The etch step (*Ge)GeH3 + H(g) → *Ge• + GeH4(g) (H• breaking the last Ge-Ge back bond; once the site has reacted with 2 H2) on Ge(110) covered by 1 ML H (one per top Ge atom) (in-plane supercell area: 1.36 nm2) was studied in RPBE//r²SCAN+rVV10 (remark: not checked against measurements), where its ΔEr from isolated reactants to desorbed products equals -2.72 eV, its energy of reaction from the isolated reactants to the adsorbed products, without desorption equals -2.50 eV and its desorption energy of the volatile product equals -0.23 eV.
the reaction SiIN(C(CH3)(NCH(CH3)2))(CH(CH3)2)* → SiN(C(CH3)(NCH(CH3)2))(CH(CH3)2)* + I* on Co/Si-terminated CoSi2(110) was studied in optB88-vdW//rev-vdW-DF2 (remark: not checked against measurements), where its reaction energy at infinite separation of the adsorbed species equals -0.80 eV.
breakdown of CHCCHCH(O)CC already adsorbed on rhodium (100) into CHCCHCHO* and C2* was studied in r²SCAN+rVV10//rev-vdW-DF2 (remark: not checked against measurements), where its reaction energy at infinite separation of the adsorbed species equals -0.03 eV.
Within optB88-vdW//rev-vdW-DF2, IrH(PF3)4* → Ir(PF3)4* + H* on Ir(111) precovered with 3.7 N/nm² (periodic surface cell of 1.61 square nanometres) (remark: this method puts whole depositions too far uphill; an adsorbed state may be short-lived) is found to have a reaction energy at infinite separation of the adsorbed species of -0.53 eV.